Formula; Case; Method; Remark; Result
bare Cu(111); "reaction Ru(dmpd)2 → Ru(dmpd)* + dmpd* (Ru(dmpd)2 = bis(2,4-dimethylpentadienyl)ruthenium) at a full inhibitor layer of butanethiol (bound by BuSH → C4H9S* + ½ H2; 6.1 per nm²), 1.48 nm² cell, gas at 10 Pa"; transition-state theory on rev-vdW-DF2//r2SCAN+rVV10; "not checked against measurements; a surface atom is drawn up, over an unknown barrier; from a constrained structure, not a true saddle; the final products' energy is unknown; with estimated vibrations"; "log10(net TOF / s⁻¹) at 150 °C, without competing reactions -46.0; log10(net TOF / s⁻¹) at 250 °C, without competing reactions -37.4; log10(net TOF / s⁻¹) at 350 °C, without competing reactions -31.5"
m-HfO₂(-111) with surface hydroxyls present as bridging OH (2.3 nm⁻²) and terminal OH (2.3 nm⁻²); reaction RuCp2 → Ru(C5H5)* + C5H5* (RuCp2 = bis(cyclopentadienyl)ruthenium), A = 1.31 nm², P = 10 Pa; transition-state theory on r2SCAN+rVV10; "this method missed its lab check on sticking probabilities; the adsorbed and transition states count from slightly different forms of the surface; the product can fall back, so it assumes a further step that takes 1 s; with estimated vibrations"; "log10(net TOF / s⁻¹) at 150 °C, without competing reactions -20.4; log10(net TOF / s⁻¹) at 250 °C, without competing reactions -19.0; log10(net TOF / s⁻¹) at 350 °C, without competing reactions -18.0; log10(net TOF / s⁻¹) at 450 °C, without competing reactions -17.3"
clean W(110); "reaction [C6H5O]* + MoCl5 → Cl* + [C6H5O]MoCl4* at a full inhibitor layer of phenol (bound by phenol → C6H5O* + ½ H2; 2.7 per nm²), A = 1.48 nm², P = 10 Pa"; transition-state theory on r2SCAN+rVV10; "not checked against measurements; with estimated vibrations"; "log10(net TOF / s⁻¹) at 250 °C, without competing reactions 4.1; log10(net TOF / s⁻¹) at 400 °C, without competing reactions 4.1; log10(net TOF / s⁻¹) at 550 °C, without competing reactions 4.0"
α-cristobalite SiO2(101) with 4.9 Cl per nm²; reaction Cl* + MoOCl4 → MoOCl5* (bound by one of its O in the place of that Cl), 1.63 nm² cell, gas at 10 Pa; transition-state theory on r2SCAN+rVV10; "this method missed its lab check on sticking probabilities; the product can fall back, so it assumes a further step that takes 1 s; with estimated vibrations"; "log10(net TOF / s⁻¹) at 150 °C, without competing reactions -13.4; log10(net TOF / s⁻¹) at 250 °C, without competing reactions -12.7; log10(net TOF / s⁻¹) at 350 °C, without competing reactions -12.8; log10(net TOF / s⁻¹) at 450 °C, without competing reactions -12.9"